Computed values

- Si(OH)₃-Ge(GeH₃)₃ + CH3C(O)OOH reaction in water (Si-Ge bond oxidation, cluster model of SiGe), 3 further explicit waters, etchant at 1 mol/L, multistep oxidation: ωB97M-V/SMD//B3LYP-D4 (remark: this method missed its lab check) product complex (PC) electronic energy relative to infinitely separated reactants -522.3 kJ mol⁻¹
- MoCl₄ on CO-precovered Mo(110) (10.7 CO/nm²), 1.12 nm² cell: optB88-vdW//rev-vdW-DF2 (remark: the same calculation in rev-vdW-DF2 missed its lab check on clean surfaces; it may split as it lands; a ligand has nearly left the adsorbed molecule; an adsorbed state may be short-lived; it binds differently on the clean surface) adsorption energy relative to that on the clean surface (positive = destabilized) 4.46 eV
- Ru at the Σ19 (331)[1-10] symmetric tilt grain boundary in fcc Cu, substituting for Cu, 0.9 solute atoms per nm²: DFT-r2SCAN d_min(Ru-Cu) 2.55 angstrom, Bader partial charge on the Ru solute -0.23 e, additional expansion perpendicular to the boundary plane vs. the clean boundary 0.00 angstrom
- α-cristobalite SiO₂(101) surface with 4.9 single silanol groups per nm², band of the Ru-C stretch of CH2 bonded to C and Ru (mixed with the skeletal bend at C bonded to three C and Ru; 2 modes per cell) at the reacting site after the step O-H* + Ru(EtCp)(dmpd) → O-Ru(dmpd)* + EtCpH (dmpd = 2,4-dimethylpentadienyl), 1.6 nm² cell: rev-vdW-DF2 (remark: the product may have lower forms) bond length averaged over the stretching bonds 2.108 angstrom
- monoclinic zirconia, Ag incorporated on the Zr sublattice, charge 0, spin 1/2, about C1 symmetry, nucleus: Zr with 7 O at 2.06 to 2.25 Å, 4.76 Å from the atom with the most spin: DD-PBE0 on HSE06 geometries (remark: a lower, rearranged state exists; the isotropic part lacks core polarization) b(⁹¹Zr) (axial hf coupling, A∥ = a + 2b) -0.62 MHz
- niobium carbide [Fm3̄m], Ag diffusion via vacancies, on Nb's site, paired with a vacancy of Nb: PBEsol on r2SCAN geometries (remark: the same calculation in r2SCAN missed its lab check; the ideal crystal is unstable in this method; an upper bound) diffusion activation energy at constant vacancy concentration 3.12 eV
- tantalum nitride [P6̄2m], Hf diffusion via vacancies, on Ta's site, paired with a vacancy of Ta: DFT-r2SCAN (remark: not checked against measurements; activation energies built on it missed their lab check) barrier to migration parallel to the (001) plane 3.59 eV, upper bound on the 3D migration barrier 4.17 eV, energy of the highest solute–vacancy exchange transition state above the lowest-energy solute–vacancy pair 3.01 eV
- TiO₂ with an amorphous structure, one triplet O2 molecule, at one cell's bottleneck, centred 1.75 Å from the nearest atom of the undisturbed glass, closest contact O to O 2.00 Å, at the transition state: r2SCAN+rVV10 (remark: a learned potential made the glass; bonds of the glass change; the search can miss sites where the gas takes an electron or reacts; what the saddle joins is unconfirmed; the gas is partly an ion, which semilocal DFT favours; some of the gas's spin passes to the glass; a lower path may be missing; the top is approximate, as no saddle converged) highest harmonic frequency of the guest (host atoms fixed) 1320 cm-1, 2nd highest guest harmonic frequency in the frozen-host approximation 490 cm-1, harmonic wavenumber ν̃ of the 3rd highest guest mode in a rigid glass matrix 360 cm-1, 4th largest harmonic wavenumber of the guest species with the host immobilized 270 cm-1, 5th largest harmonic wavenumber of the guest species with the host immobilized 220 cm-1
- monoclinic hafnium oxide, Mg incorporated on the Hf sublattice adjacent to Nb incorporated on the Hf sublattice, charge 0, spin 1/2, about C1 symmetry, nucleus: O with 3 Hf at 2.05 to 2.19 Å, 2.63 Å from the atom with the most spin: DFT-HSE06 (remark: this charge is never the stable one) oxygen-17 hyperfine interaction tensor eigenvalue closest to zero -3.85 MHz, principal component of A(¹⁷O) with the second-largest magnitude -4.29 MHz, ¹⁷O A-tensor eigenvalue of largest magnitude -37.1 MHz, core contribution to the ¹⁷O Fermi contact term 9.16 MHz
- corundum (alumina), Hf incorporated on the Al sublattice adjacent to Zr incorporated on the Al sublattice, charge -1, spin 1/2, about C1 symmetry, nucleus: O with 2 Al at 1.74 to 1.84 Å, 1 Hf at 2.07 Å and 1 Zr at 2.14 Å, 2.14 Å from the atom with the most spin: r2SCAN on HSE06 geometries (remark: in a test radical the isotropic part was over 25% off the all-electron value) isotropic ¹⁷O HFCC -3.11 MHz, anisotropic ¹⁷O hyperfine coupling constant b (A∥ = a + 2b) -3.79 MHz
- Cl substituting for Si at the coincidence interface of tetragonal MoSi₂(110) with bcc Ta(110), substituting on the most open Si site, one solute atom per 1.06 nm², matched at 3:7 surface cells, rotated by 24.7°, Ta strained by 1.4% and -3.1%: DFT-r2SCAN (remark: not checked against measurements; an idealized interface, with no sites tried inside the Ta) ΔE_seg from a substitutional site in bulk MoSi₂ (negative = attractive) -1.45 eV
- ordered Hf₀.₅Zr₀.₅O₂ [Pc], La incorporated on the Zr sublattice adjacent to W incorporated on the Hf sublattice, polar orthorhombic phase, Hf and Zr in alternate (001) planes, charge -2, spin 3/2, about C1 symmetry, nucleus: Hf with 7 O at 2.04 to 2.25 Å, 3.41 Å from the atom with the most spin: DD-PBE0 on HSE06 geometries (remark: hardly checked against measurements for such a metal; the isotropic part lacks core polarization) ¹⁷⁷Hf Fermi contact hyperfine interaction 4.04 MHz, ¹⁷⁷Hf dipolar HFC A_dip (A∥ = A_iso + 2A_dip) 0.17 MHz
- rutile TiO2 with 2 Sc for Ti and 1 O vacancy in 8 formula units, lowest arrangement found, (101) film clamped to the lattice of IrO2, space group P1: r2SCAN+rVV10 (remark: not checked against measurements; the film keeps a shear from its dopants' order) in-plane strain εa imposed through the basal lattice constant (tensile > 0) -3.52 %, εin-plane imposed through lattice constant c (tensile strain positive) 3.47 %
- transition state of the gas-phase silylation TaH3Cp2 + Si2H6 → TaH2(SiH3)Cp2 + SiH4, singlet path: ωB97X-D3(BJ) abs(ν_imag) 216 cm-1, length of the additional Ta-Si bond between the two reactants 2.99 angstrom, Mayer bond order (MBO) of the additional Ta–Si bond linking the reactants 0.37, Hirshfeld fragment charge (first reactant) 0.20 e
- AuSn [P63/mmc], NiAs-type structure, in shear on (10-10) along [-12-10], other stresses relaxed: DFT-r2SCAN normal strain εn across the shear plane at γ = 1.4% 0.0 %, normal strain εn across the shear plane at γ = 3.5% -0.1 %, normal strain εn across the shear plane at γ = 7% -0.6 %, normal strain εn across the shear plane at γ = 10.5% -0.6 %, normal strain εn across the shear plane at γ = 14% -0.5 %, normal strain εn across the shear plane at γ = 17.5% -0.5 %
- one HF molecule on free-standing 1L 1H-MoS₂ with a closest-spaced pair of S vacancies, one in the upper and one in the lower face, in its physisorption well: r2SCAN+rVV10 (remark: the molecule can also react with the sheet) largest sheet-atom displacement 0.01 angstrom, net magnetic moment 0.00 μB
- amorphous InGaZnO_x (In/Ga/Zn molar ratio 3/2/1), O atom (bonded to 1 In and 2 Ga; 2.70 Å from the defect) at interstitial H (charge -1; as H on metal; nearest metals Ga at 1.6 Å, Ga at 2.9 Å, In at 3.0 Å, Zn at 3.5 Å and Ga at 3.5 Å): LAK on r2SCAN geometries (remark: such values missed their lab check; a learned potential made the glass; usually not the lowest form at this charge) nuclear quadrupole coupling constant C_Q of ¹⁷O 5.25 MHz
- gas-phase dissociative ionization e⁻ + YCl2(NMe2) → YCl(NMe2)⁺ + Cl + 2 e⁻: CCSD(T)//ωB97X-D3(BJ) (remark: not checked against measurements) thermochemical threshold at 0 K 11.18 eV
- gas-phase dissociative ionization e⁻ + WMe6 → WMe5 + CH3⁺ + 2 e⁻: CCSD(T)//ωB97X-D3(BJ) (remark: not checked against measurements) thermochemical threshold at 0 K 11.38 eV
- tetragonal (P42/nmc) ZrO2 with La on 3.12% of the cation sites, Sc on 3.12% of the cation sites and compensating vacancies on 1.56% of the O sites, stress-free, one quasi-random Zr30LaScO63 cell: DFT-HSE06 (remark: not checked against measurements; the tetragonal cell is distorted, and is tetragonal only on average) tr(ε∞)/3 4.65
- the aqueous cleavage of the Si-H bond of SiH(SiH3)2-H (a cluster model of silicon) by HF, no further explicit waters, etchant at 1 mol/L, direct path with no adduct: DLPNO-CCSD(T)/CBS//B3LYP-D4 plus ωB97M-V/SMD solvation (remark: this method missed its lab check) activation free energy at 25 °C (largest rise from the reactants or any earlier minimum) 183.0 kJ mol⁻¹, base-10 logarithm of the per-bond Eyring rate in s⁻¹ at 25 °C and an etchant concentration of 1 mol L⁻¹ -19.3
- O vacancy defect near the interface of an amorphous SiO₂ film with a β-Ga₂O₃(2̄01) substrate, 6.1 Å into the β-Ga2O3 from interface 1, total charge +2, reaction: H in the O vacancy + H on a nearby anion → the vacancy + H2: DFT-HSE06 (remark: one path at one site in one model; not checked against measurements) forward energy barrier 1.14 eV, energy of the transition state relative to the final state 0.47 eV, EFS − EIS 0.67 eV
- the reaction Co(CO)3(NO)* → Co(CO)3* + NO* on Si-terminated CoSi2(111) precovered with 8.1 H per nm², 1.12 nm² cell: harmonic transition-state theory on rev-vdW-DF2 (remark: this method missed its lab check on clean surfaces' barriers; the layer rearranges into a lower form than its reference; counts from the reactant's rearranged layer; the top may be too high, as its layer is in a higher form than the reactant's; DFT didn't follow the whole path; may be too fast, as any rise to the separated fragments isn't counted) base-10 logarithm of the forward reaction rate constant in s⁻¹ at 200 °C 8.2, base-10 logarithm of the forward reaction rate constant in s⁻¹ at 300 °C 8.7, base-10 logarithm of the forward reaction rate constant in s⁻¹ at 400 °C 9.1
- second transition state in the aqueous cleavage of the Si-Sb bond of SiH2(OH)-SbH2 (a cluster model of antimony-doped silicon) by HF with H3O⁺, 3 further explicit waters, etchant at 1 mol/L, its parts already together, associative path; at this point: Si-Sb breaks and H transfer: B3LYP-D4/C-PCM Si(central)–Sb(leaving) bond length 3.498 angstrom, magnitude of the unstable-mode frequency 128 cm-1